[rev-vdW-DF2//r²SCAN+rVV10] hydroxylated β-Ga2O3(010), with 5.8 terminal OH and 5.8 bridging OH per nm², reaction O-Sn(iPr)(NMe2)2* + H2O → O-Sn(iPr)(NMe2)(OH)* + HNMe2 (co-reactant's ligand exchange; following O-H* + Sn(iPr)(NMe2)3 → O-Sn(iPr)(NMe2)2* + HNMe2; the grafted Sn is bonded to one O and two OH of the surface), 1.37 nm² cell (remark: not checked against measurements; the reference surface relaxed to a lower form): adsorption energy before reaction (negative if bound) = -0.91 eV, reaction energy (from the separated reactants to the separated products, at the best site found) = -1.11 eV, reaction energy (from the separated reactants to the adsorbed products, before desorption) = -0.59 eV
[ωB97M-V//r²SCAN+rVV10] α-cristobalite SiO2(101) with 4.9 single Si-OH groups per nm², reaction O-Mo(NtBu)2(NMe2)* + H2O → O-Mo(NtBu)(NHtBu)(NMe2)(OH)* (addition across a double bond; following O-H* + Mo(NtBu)2(NMe2)2 → O-Mo(NtBu)2(NMe2)* + HNMe2; the grafted Mo is bonded to one O of the surface), 1.63 nm² cell (remark: not checked against measurements): adsorption energy before reaction (negative if bound) = -0.67 eV, reaction energy (from the separated reactants to the product) = -0.48 eV, reaction energy (from the separated reactants to the product, at the best site found) = -0.64 eV
[r²SCAN+rVV10] bare α-Al2O3(0001), reaction WCl5 → WCl4* + Cl* (dissociative adsorption), 1.37 nm² cell (remark: not checked against measurements; includes a rearrangement of the surface): adsorption energy before reaction (negative if bound) = -3.15 eV
[r²SCAN+rVV10] (-111) surface of monoclinic HfO2, hydroxylated with 2.3 terminal and 2.3 bridging OH per nm², reaction OH* + MeOH → OMe* + H2O (surface group's replacement), 1.31 nm² cell (remark: not checked against measurements): adsorption energy before reaction (negative if bound) = -1.48 eV, reaction energy (from the separated reactants to the separated products) = -0.03 eV, reaction energy (from the separated reactants to the adsorbed products, before desorption) = -1.19 eV, desorption energy of the gaseous product = 1.16 eV
[HSE06-D3(BJ)//r²SCAN+rVV10 with a ωB97M-V cluster correction] Si0.5Ge0.5(100)-(2×1) with its dimer atoms each bearing one Cl, etch step (*Si)2SiCl2 + Cl(g) → (*Si)SiCl3 + *Si• (Cl• breaking the Si-Si back bond; once the site has reacted with 1 Cl2), at a site where one Si atom starts bonded to Cl at 2.04, Cl at 2.06, Si at 2.33, Si at 2.34 Å, 1.22 nm² cell (remark: not checked against measurements; includes the strain of a crowded layer; one random arrangement of the alloy; without the halogen atom's spin-orbit coupling): adsorption energy before reaction (negative if bound) = -0.25 eV
[RPBE//r²SCAN+rVV10] (2×1)-reconstructed Si(100) surface with one NH2/H pair on every dimer and all NH2 on the same side of the row, etch step (*Si)2(*SiH)Si(NH2) + HBr(g) → (*Si)2SiBr(NH2) + *SiH2 (HBr breaking the Si-Si dimer bond), 1.18 nm² cell (remark: not checked against measurements; a proton is already shared or passed in the adsorbed state): adsorption energy before reaction (negative if bound) = -0.50 eV
[HSE06-D3(BJ)//r²SCAN+rVV10 with a ωB97M-V cluster correction] (0001) surface of β-Si3N4 terminated by NH2 (6.0 nm⁻²) and NH (6.0 nm⁻²), etch step (*N)SnF3 + HCl(g) → *NH + SnClF3(g) (HCl breaking the last Sn-N back bond; once the site has reacted with 2 HF; Sn in place of the reacting Si atom; the site also has a dative bond to *NH; the site also has a dative bond to *NH2), 1.50 nm² cell (remark: not checked against measurements; a proton is already shared or passed in the adsorbed state): adsorption energy before reaction (negative if bound) = -0.95 eV
[r²SCAN+rVV10] OH-covered wurtzite ZnO(0001) with 5.6 bridging OH groups per nm², reaction O-H* + InMe2(dmp) → O-InMe(dmp)* + CH4 (first ligand exchange; dmp = 3-dimethylaminopropyl), 1.08 nm² cell (remark: not checked against measurements; the polar slab has an unscreened field): adsorption energy before reaction (negative if bound) = -1.07 eV, reaction energy (from the separated reactants to the separated products) = -1.73 eV, reaction energy (from the separated reactants to the separated products, at the best site found) = -1.93 eV, reaction energy (from the separated reactants to the adsorbed products, before desorption) = -2.00 eV, desorption energy of the gaseous product = 0.26 eV
[r²SCAN+rVV10] hydroxylated rutile SnO2(110) with 4.7 terminal and 4.7 bridging OH groups per nm², reaction O-SnBr3* + H2O → O-SnBr2(OH)* + HBr (co-reactant's ligand exchange; following O-H* + SnBr4 → O-SnBr3* + HBr; the grafted Sn is bonded to one O and one OH of the surface), 1.29 nm² cell (remark: not checked against measurements; sensitive to the slab's thickness): adsorption energy before reaction (negative if bound) = -0.71 eV, reaction energy (from the separated reactants to the separated products) = 0.46 eV, reaction energy (from the separated reactants to the adsorbed products, before desorption) = 0.15 eV, desorption energy of the gaseous product = 0.31 eV
[rev-vdW-DF2//r²SCAN+rVV10] otherwise H-covered Ge(001) with a (2×1) reconstruction, reaction Ga(C2H5)3(g) → Ga(C2H5)2* + C2H5* (dissociative adsorption) at the two atoms of one dimer (bare Ge and bare Ge), 2.56 nm² cell (remark: not checked against measurements): adsorption energy before reaction (negative if bound) = -0.82 eV, reaction energy (from the separated reactants to the product) = -2.11 eV
[r²SCAN+rVV10] bare hexagonal La2O3(0001), etch step COF2(g) → COF (on 1 La and 1 O) + F (on 3 La), with the surface's La-O formed (COF2 breaking its C-F bond), 1.20 nm² cell (remark: not checked against measurements; the adsorbed state is a chemically bound adduct; the path starts from an adduct): adsorption energy before reaction (negative if bound) = -2.02 eV
[RPBE//r²SCAN+rVV10] bare GaN(10-10), reaction ZnEt2 → ZnEt* + Et* (dissociative adsorption), 0.99 nm² cell (remark: not checked against measurements; crowded by its periodic images): adsorption energy before reaction (negative if bound) = -0.02 eV